Simulation summary

orthorhombic ordered W0.5Mo0.5C [Pmm2, orthorhombic] by PBEsol → lattice constant a 2.817 Å, lattice constant b 2.895 Å, lattice constant c 5.011 Å
orthorhombic V5B2Si [Fmmm, orthorhombic], C substituting for B (C(B)), 1 in 8 by r2SCAN → lattice constant a 8.120 Å, lattice constant b 8.122 Å, lattice constant c 10.69 Å, mean distance from the doped site to its nearest neighbour 1.879 Å, change in volume per atom -0.738 %